Computed values

When Na2LiSbSe4 (I-4) is calculated with PBEsol, the hole mass (harmonic mean over directions) is 0.939 m_e.
When Y2Mn3OsSi4 (P-4m2) is calculated with PBEsol, the elastic constant C13 is 102.2 GPa, the elastic constant C33 is 256.1 GPa, the elastic constant C44 is 99.27 GPa, the largest spin moment on one atom is 2.380 μB, the Poisson's ratio (Hill average) is 0.268 and the longitudinal speed of sound in a polycrystal is 6.210 km/s.